DFT results

Within r2SCAN meta-GGA, YCu8Ag3 [R3m, no. 160] is found to have a Cu–Cu nearest-neighbor distance of 2.43 Å, a shortest Cu–Ag bond length of 2.82 Å and a shortest Y–Cu bond length of 2.90 Å.
AcPa3O8 [R-3m] was studied in r2SCAN meta-GGA, where its shortest Pa–O bond length equals 2.19 Å and its shortest Ac–O bond length equals 2.52 Å.
Ca3BiP [R-3c, no. 167] was studied in r²SCAN+rVV10, where its shortest Ca–P bond length equals 2.76 Å and its shortest Ca–Bi bond length equals 3.22 Å.
Mg3RuRh2Ga3 [P-62m] was studied in r2SCAN meta-GGA, where its shortest Ru–Ga bond length equals 2.56 Å, its shortest Rh–Ga bond length equals 2.61 Å and its shortest Mg–Rh bond length equals 2.72 Å.
Within r2SCAN meta-GGA, HfTa2N4 [Cmcm, no. 63] is found to have a shortest Ta–N bond length of 2.06 Å and a shortest Hf–N bond length of 2.18 Å.
Within r2SCAN meta-GGA, Bi7O6F9 [Aem2, no. 39] is found to have a shortest Bi–O bond length of 2.13 Å and a shortest Bi–F bond length of 2.15 Å.
Pd2Pt3Cu3 [C2/m] was studied in r2SCAN meta-GGA, where its shortest Pt–Cu bond length equals 2.67 Å, its Pt–Pt nearest-neighbor distance equals 2.67 Å and its Pd–Pd nearest-neighbor distance equals 2.69 Å.
PbCdCl4 [C2/m, no. 12] was studied in r²SCAN+rVV10, where its shortest Cd–Cl bond length equals 2.64 Å and its shortest Pb–Cl bond length equals 2.89 Å.
Within r2SCAN meta-GGA, LaAg4In8 [I4/mmm] is found to have a shortest Ag–In bond length of 2.92 Å and a shortest La–In bond length of 3.45 Å.
Ba2AgZn2 [Amm2, no. 38] was studied in r2SCAN meta-GGA, where its shortest Ag–Zn bond length equals 2.64 Å, its shortest Ba–Ag bond length equals 3.41 Å and its shortest Ba–Zn bond length equals 3.42 Å.
Within r²SCAN+rVV10, Cs2In2Br5 [Ima2] is found to have a shortest In–Br bond length of 2.76 Å and a shortest Cs–Br bond length of 3.73 Å.
Within r²SCAN+rVV10, Ba2AgP [R3m, no. 160] is found to have a shortest Ba–P bond length of 3.16 Å and a shortest Ba–Ag bond length of 3.52 Å.
Y3Cu3Zn [C2/m, no. 12] was studied in r2SCAN meta-GGA, where its shortest Cu–Zn bond length equals 2.44 Å, its Cu–Cu nearest-neighbor distance equals 2.49 Å, its shortest Y–Zn bond length equals 2.93 Å and its shortest Y–Cu bond length equals 2.95 Å.
Cu4PtO5 [P2/m, no. 10] was studied in r²SCAN+U, where its shortest Cu–O bond length equals 1.94 Å and its shortest Pt–O bond length equals 2.02 Å.
Within r²SCAN+rVV10, CsCaAsI6 [P312, no. 149] is found to have a shortest As–I bond length of 2.88 Å, a shortest Ca–I bond length of 3.10 Å and a shortest Cs–I bond length of 3.77 Å.
Within r²SCAN+U, MnNpCl5 [C2/c, no. 15] is found to have a shortest Mn–Cl bond length of 2.38 Å and a shortest Np–Cl bond length of 2.76 Å.
Within r2SCAN meta-GGA, MnFeNi6 [P4/mmm, no. 123] is found to have a shortest Fe–Ni bond length of 2.47 Å, a Ni–Ni nearest-neighbor distance of 2.47 Å and a shortest Mn–Ni bond length of 2.50 Å.
Within r²SCAN+U+rVV10, RbCo2SbBr8 [R-3, no. 148] is found to have a shortest Co–Br bond length of 2.34 Å, a shortest Sb–Br bond length of 2.81 Å and a shortest Rb–Br bond length of 3.80 Å.
TiPt5Zn2 [I4/mmm] was studied in r2SCAN meta-GGA, where its shortest Pt–Zn bond length equals 2.65 Å, its Pt–Pt nearest-neighbor distance equals 2.77 Å and its shortest Ti–Pt bond length equals 2.77 Å.
Ni5Rh2Cu2 [C2/m, no. 12] was studied in r2SCAN meta-GGA, where its shortest Ni–Cu bond length equals 2.46 Å and its shortest Ni–Rh bond length equals 2.51 Å.
Within r2SCAN meta-GGA, CaY2Ge2 [P4/mbm, no. 127] is found to have a Ge–Ge nearest-neighbor distance of 2.54 Å, a shortest Ca–Ge bond length of 3.03 Å and a shortest Y–Ge bond length of 3.08 Å.
Within r2SCAN meta-GGA, TlCrOsO6 [P312] is found to have a shortest Os–O bond length of 1.92 Å, a shortest Cr–O bond length of 1.94 Å and a shortest Tl–O bond length of 2.31 Å.
Within r2SCAN meta-GGA, Cs3EuSb2O6 [P-3m1, no. 164] is found to have a shortest Sb–O bond length of 1.94 Å, a shortest Eu–O bond length of 2.35 Å and a shortest Cs–O bond length of 3.17 Å.
Within r2SCAN meta-GGA, CoNi2Ir8 [C2/m] is found to have a shortest Ni–Ir bond length of 2.62 Å, an Ir–Ir nearest-neighbor distance of 2.63 Å and a shortest Co–Ir bond length of 2.65 Å.